Simulation summary

With r²SCAN, we obtain for AgZnF5 (P-1) a static dielectric constant of 9.7. In the lab, SrFe0.5Nb0.5O3 (alloy) shows a static permittivity of 45 (ceramic, microwave frequency). With r²SCAN+U and HSE06, we obtain for Sr2FeNbO6 (P21/c) a static dielectric constant of 46.4. Calculations on CaCu(SeO<sub>3</sub>)<sub>2</sub> (C2/c, monoclinic) with r²SCAN and HSE06 yield a static dielectric constant of 7.4. With r²SCAN+U and HSE06, we obtain for MnGeTeO6 (P312) a static dielectric constant of 10.8. Calculations on KLuS<sub>2</sub> (R-3m, rhombohedral) with r²SCAN yield a static dielectric constant of 10.9. Calculations on carlfriesite (CaTe<sub>3</sub>O<sub>8</sub>) with r²SCAN yield a static dielectric constant of 19.5. Calculations on Na<sub>2</sub>ZnSi<sub>3</sub>O<sub>8</sub> (P2<sub>1</sub>, monoclinic) with r²SCAN yield a static dielectric constant of 6.6. Calculations on La6UO12 (R-3) with r²SCAN yield a static dielectric constant of 17.5. Calculations on Rb<sub>2</sub>TiSi<sub>6</sub>O<sub>15</sub> (Cc, monoclinic) with r²SCAN yield a static dielectric constant of 7.4. With r²SCAN, we obtain for TiSn<sub>4</sub>O<sub>10</sub> (P-1, triclinic) a static dielectric constant of 17.7. With r²SCAN, we obtain for LaY7O12 (I212121) a static dielectric constant of 13.5. Experiment gives GaTe (C2/m) a static permittivity of 10.6 (in the basal plane). Calculations on ε-GaTe with r²SCAN and r²SCAN+rVV10 yield a static dielectric constant of 10.2. With r²SCAN+rVV10 and HSE06, we obtain for Ag(O<sub>2</sub>)<sub>2</sub>F (C2/m, monoclinic) a static dielectric constant of 4.0. Calculations on Rb<sub>2</sub>SiP<sub>4</sub>O<sub>13</sub> (P-1, triclinic) with r²SCAN yield a static dielectric constant of 5.9. Calculations on RbFe<sub>2</sub>Se<sub>3</sub> (Cmcm, orthorhombic) with r²SCAN+rVV10 and HSE06 yield a static dielectric constant of 9.1. Calculations on CaCoAs<sub>2</sub>O<sub>7</sub> (P2<sub>1</sub>/c, monoclinic) with r²SCAN+U and HSE06 yield a static dielectric constant of 8.4. Calculations on Ba<sub>2</sub>W<sub>3</sub>O<sub>10</sub> (C2/m, monoclinic) with r²SCAN+U and HSE06 yield a static dielectric constant of 36.6. Calculations on CuMg<sub>14</sub>AlO<sub>16</sub> (Pmmm, orthorhombic) with r²SCAN yield a static dielectric constant of 21.9. Calculations on AgScW<sub>2</sub>O<sub>8</sub> (C2/c, monoclinic) with r²SCAN yield a static dielectric constant of 16.4. Calculations on BaY<sub>2</sub>O<sub>4</sub> (Cmcm, orthorhombic) with r²SCAN yield a static dielectric constant of 18.6. Calculations on Sr<sub>2</sub>CoF<sub>6</sub> (P2<sub>1</sub>/c, monoclinic) with r²SCAN+U and HSE06 yield a static dielectric constant of 7.0. With r²SCAN, we obtain for α-LiGaSiO<sub>4</sub> a static dielectric constant of 5.7. With r²SCAN, we obtain for YAgOTe (P4/nmm, tetragonal) a static dielectric constant of 20.1. With r²SCAN+U and HSE06, we obtain for BaAg<sub>2</sub>NiF<sub>6</sub> (P2<sub>1</sub>/c, monoclinic) a static dielectric constant of 12.8. Calculations on CsNbF<sub>6</sub> (R-3, rhombohedral) with r²SCAN yield a static dielectric constant of 5.9. Calculations on Sr<sub>7</sub>Hf(BO<sub>3</sub>)<sub>6</sub> (R-3, rhombohedral) with r²SCAN yield a static dielectric constant of 10.9. With r²SCAN and HSE06, we obtain for SrRu<sub>2</sub>O<sub>6</sub> (P6<sub>3</sub>/mcm, hexagonal) a static dielectric constant of 17.4. Calculations on Ba3P4O13 (P-1) with r²SCAN yield a static dielectric constant of 10.9. Calculations on PtN2S2 (C2/m) with r²SCAN and r²SCAN+rVV10 yield a static dielectric constant of 7.2. Calculations on BaMn(AsO<sub>4</sub>)<sub>2</sub> (C2/m, monoclinic) with r²SCAN+U and HSE06 yield a static dielectric constant of 11.3. Calculations on CsNiI<sub>3</sub> (P6<sub>3</sub>/mmc, hexagonal) with r²SCAN+U+rVV10 and HSE06 yield a static dielectric constant of 7.9. With r²SCAN, we obtain for Ba<sub>4</sub>Hf<sub>3</sub>TiO<sub>12</sub> (Amm2, orthorhombic) a static dielectric constant of 34.6.